Calculated properties

Task: estimate the DFT (LDA) result for SnI4 in No. 215.
Answer: Hill shear modulus 5.57 GPa, VRH-averaged elastic modulus E 14.19 GPa, elastic stiffness c11 15.65 GPa, elastic stiffness c12 7.88 GPa, elastic stiffness c44 7.09 GPa and VRH Poisson's ratio 0.274

Q: What does PET-OMAD-S (machine-learned potential) give for Sr6N2BiAs in No. 225?
A: The Hill shear modulus is 42.59 GPa, the VRH-averaged elastic modulus E is 95.35 GPa, the elastic stiffness c11 is 106.9 GPa, the elastic stiffness c12 is 9.17 GPa, the elastic stiffness c44 is 38.85 GPa and the VRH Poisson's ratio is 0.119.

Q: What does rigid-ion Morse (force field) give for Mg4SnSiO8 in No. 216?
A: The Hill shear modulus is 57.58 GPa, the VRH-averaged elastic modulus E is 153.1 GPa, the elastic stiffness c11 is 202.8 GPa, the elastic stiffness c12 is 122.7 GPa, the elastic stiffness c44 is 73.46 GPa and the VRH Poisson's ratio is 0.329.

Q: What does MACE-MPA-0 (machine-learned potential) give for Sr2HfPbO6 in No. 123?
A: The Hill shear modulus is 76.71 GPa, the VRH-averaged elastic modulus E is 194.0 GPa, the elastic stiffness c11 is 235.2 GPa, the elastic stiffness c12 is 102.9 GPa, the elastic stiffness c13 is 70.56 GPa and the elastic stiffness c33 is 276.5 GPa.